First-principles data

m-HfO<sub>2</sub>(-111) with surface hydroxyls present as bridging OH (2.3 nm⁻²) and terminal OH (2.3 nm⁻²), bis(cyclopentadienyl)ruthenium adsorbed, in-plane cell area 1.31 nm² by transition-state theory on ωB97M-V//r2SCAN+rVV10 (remark: not checked against measurements; the reference surface relaxed to a lower form) -> activation energy for molecular desorption from the Arrhenius equation at 250 °C 0.80 eV, lg(k<sub>des</sub>/s⁻¹), molecular desorption, T = 150 °C 6.8, lg(k<sub>des</sub>/s⁻¹), molecular desorption, T = 250 °C 8.6, lg(k<sub>des</sub>/s⁻¹), molecular desorption, T = 350 °C 9.9, lg(k<sub>des</sub>/s⁻¹), molecular desorption, T = 450 °C 10.7
clean W(110) surface, triisobutylaluminium adsorbed on a full inhibitor layer of aniline (bound by aniline → C6H6N* + ½ H2; 2.7 per nm²), less one molecule per cell,, in-plane cell area 1.48 nm² by transition-state theory on optB88-vdW//r2SCAN+rVV10 (remark: not checked against measurements; with estimated vibrations) -> activation energy for molecular desorption from the Arrhenius equation at 250 °C 1.70 eV, lg(k<sub>des</sub>/s⁻¹), molecular desorption, T = 150 °C -0.9, lg(k<sub>des</sub>/s⁻¹), molecular desorption, T = 250 °C 3.0, lg(k<sub>des</sub>/s⁻¹), molecular desorption, T = 350 °C 5.6
(101) face of α-cristobalite (SiO<sub>2</sub>) bearing 4.9 OCH<sub>3</sub> groups per square nanometer, RuO4 adsorbed, in-plane cell area 1.63 nm² by transition-state theory on optB88-vdW//r2SCAN+rVV10 (remark: not checked against measurements) -> activation energy for molecular desorption from the Arrhenius equation at 250 °C 0.42 eV, lg(k<sub>des</sub>/s⁻¹), molecular desorption, T = 150 °C 10.4, lg(k<sub>des</sub>/s⁻¹), molecular desorption, T = 250 °C 11.4, lg(k<sub>des</sub>/s⁻¹), molecular desorption, T = 350 °C 12.0, lg(k<sub>des</sub>/s⁻¹), molecular desorption, T = 450 °C 12.5
clean Ru(0001) surface, TiBr4 adsorbed on a full inhibitor layer of butanethiol (bound by BuSH → C4H9S* + ½ H2; 5.7 per nm²), less one molecule per cell,, in-plane cell area 1.57 nm² by transition-state theory on optB88-vdW//r2SCAN+rVV10 (remark: not checked against measurements; it binds more strongly between the inhibitors; the adsorbed precursor is ionized, so this holds only at about one per cell; with estimated vibrations) -> activation energy for molecular desorption from the Arrhenius equation at 400 °C 0.96 eV, lg(k<sub>des</sub>/s⁻¹), molecular desorption, T = 250 °C 7.5, lg(k<sub>des</sub>/s⁻¹), molecular desorption, T = 400 °C 9.6, lg(k<sub>des</sub>/s⁻¹), molecular desorption, T = 550 °C 10.9